DFT results

Task: estimate the harmonic transition-state theory on RPBE//rev-vdW-DF2 result for the reaction AlI3* + NiCl2* → AlClI3* + NiCl* on the Al-terminated Ni2Al3(10-11) surface (remark: an adsorbate has partly split; further bonds break past the saddle).
Answer: log10 of the backward rate constant in s⁻¹ (300 °C, per site at unit coverages) 4.4

Q: What does HSE06 at r2SCAN's lattice give for Si on Zr's site next to interstitial F in monoclinic ZrO2 (space group P21/c) (charge -1, C1 symmetry, local vibrational mode: the 2nd highest of 4, mainly a stretch of O-Si) (remark: its lab check passed, but had no case like this)?
A: The harmonic wavenumber is 1047 cm-1.